Calculated properties

I4/mmm Ba4Sb2O(001) on Fd-3m Si(110), fit 2
functional: r2SCAN+rVV10
separation work: 0.897 J m-2
shortest nearest-neighbor distance across the interface: 2.79 Å
dipole potential step across the interface: -2.50 eV

Co₂MnSi(111)/In(101)
functional: r2SCAN+rVV10
separation work: 2.90 J m-2
shortest nearest-neighbor distance across the interface: 2.44 Å
work function of Co₂MnSi minus that of In: -0.275 eV

LuNi2B2C (I4/mmm)
functional: DFT (r2SCAN)
density: 8.67 g cm⁻³
formation energy with respect to competing phases: -19 meV atom⁻¹
E_coh: 6.16 eV/atom
density of states at the Fermi level: 0.54 per eV per atom

P63/mmc Ti(10-10) on Fm-3m SrS(100)
functional: r2SCAN+rVV10 with HSE06 band edges
remark: this method failed a lab check: a barrier's change between two metals on one substrate
φ_Bn: 0.0770 eV
φ_Bp: 3.34 eV

P213 ZrOS(100) on Pm-3m BaSnO3(100), fit 2
functional: r2SCAN+rVV10
separation work: 2.22 J m-2
shortest nearest-neighbor distance across the interface: 2.05 Å
dipole potential step across the interface: 1.02 eV

hexagonal GaCu₃ (P6₃/mmc)
functional: DFT (r2SCAN)
formation enthalpy: -0.10 eV/atom

hexagonal GaN(0001)A/Ar(111) heterojunction, lattice match 2
functional: r2SCAN+rVV10 with HSE06 band edges
valence band offset (GaN relative to Ar): 3.99 eV
conduction band offset (GaN relative to Ar): -3.22 eV

Im-3m Mo(100) on Pca21 ZrO2(100)
functional: r2SCAN+rVV10
shortest nearest-neighbor distance across the interface: 2.02 Å
dipole potential step across the interface: -0.627 eV

CuPN₂(101)/Ca₄As₂O(001)
functional: r2SCAN+rVV10
separation work: 1.93 J m-2
shortest nearest-neighbor distance across the interface: 2.24 Å
dipole potential step across the interface: 1.28 eV

R-3m KHoS2(10-14) on Fd-3m Ge(110)
functional: r2SCAN+rVV10
separation work: 0.592 J m-2
shortest nearest-neighbor distance across the interface: 2.45 Å
dipole potential step across the interface: -1.45 eV

SnO₂(100)/Na₂HgO₂(001)
functional: r2SCAN+rVV10
separation work: 0.409 J m-2
shortest nearest-neighbor distance across the interface: 2.43 Å
dipole potential step across the interface: 2.26 eV

LuS(100)/GaP(100)
functional: r2SCAN+rVV10
shortest nearest-neighbor distance across the interface: 2.66 Å

Ca(OH)₂/Cu₂WS₄ vdW heterojunction
functional: r2SCAN+rVV10 with HSE06 band edges
remark: this method failed a lab check: barrier for holes
valence band offset (Cu₂WS₄ relative to Ca(OH)₂): -0.216 eV

tetragonal Co₂ThAs₂ (P4/nmm)
functional: DFT (r2SCAN)
remark: the magnetic order is undecided
largest atomic magnetic moment: 1.02 μB
magnetization: 0.00 T
absolute spin polarisation at the Fermi level: 0.00 %
lowest energy among non-FM spin configurations, referenced to FM: -1 meV per magnetic atom

PtSSe/WSi₂N₄ vdW heterojunction
functional: r2SCAN+rVV10 with HSE06 band edges
conduction band offset (PtSSe relative to WSi₂N₄): -0.904 eV

BaMg₂As₂(101̄1)/Se(101̄0) heterojunction
functional: r2SCAN+rVV10 with HSE06 band edges
valence band offset (BaMg₂As₂ relative to Se): 0.673 eV
conduction band offset (BaMg₂As₂ relative to Se): 0.671 eV

Im-3m Ta(100) on Fm-3m BaSe(100)
functional: r2SCAN+rVV10
remark: this method failed a lab check: work of separation
separation work: 1.11 J m-2

KZnF₃(100)/Si(100)
functional: r2SCAN+rVV10
separation work: 0.956 J m-2
shortest nearest-neighbor distance across the interface: 1.92 Å
dipole potential step across the interface: -1.60 eV

TiO₂(101) (P4₂/mnm)/MgB₄(001) heterojunction, lattice match 3
functional: r2SCAN+rVV10 with HSE06 band edges
valence band offset (TiO₂ relative to MgB₄): -2.82 eV
conduction band offset (TiO₂ relative to MgB₄): -0.123 eV

orthorhombic CsPbBr₃(010) with a TbMg(100) overlayer
functional: r2SCAN+rVV10 with HSE06 band edges
remark: this method failed a lab check: a barrier's change between two metals on one substrate; 4f levels left out
φ_Bp: 0.800 eV

Fm-3m BaF2(110) on F-43m InP(100), fit 4
functional: r2SCAN+rVV10 with HSE06 band edges
valence band offset (BaF₂ relative to InP): -4.98 eV
conduction band offset (BaF₂ relative to InP): 2.47 eV

junction between In₀.₃₇₅Al₀.₆₂₅Sb and In₀.₈₇₅Ga₀.₁₂₅Sb, (001) orientation, at the in-plane lattice constant of InAs₀.₁₈₇₅Sb₀.₈₁₂₅
functional: HSE06 + SOC
conduction band offset (In₀.₈₇₅Ga₀.₁₂₅Sb relative to In₀.₃₇₅Al₀.₆₂₅Sb): -0.702 eV
valence band offset (In₀.₃₇₅Al₀.₆₂₅Sb relative to In₀.₈₇₅Ga₀.₁₂₅Sb): -0.203 eV
calculated band gap of In₀.₃₇₅Al₀.₆₂₅Sb: 0.966 eV
calculated band gap of In₀.₈₇₅Ga₀.₁₂₅Sb: 0.0600 eV

Ge(111)–W₅Si₃ interface
functional: DFT (r2SCAN)
specific interface energy γ_i: 1.38 J m-2

Fm-3m Co(110) on Cmcm CaAg(001)
functional: r2SCAN+rVV10
separation work: 2.36 J m-2
shortest nearest-neighbor distance across the interface: 2.54 Å
work function of Co minus that of CaAg: 1.48 eV